First-principles data

HSE06 run on ZrMnSe3 [C2/m] finished: computed E_gap = 1.07 eV
r²SCAN run on Ga2ZnNi4La [R-3m] finished: bulk modulus B = 118 GPa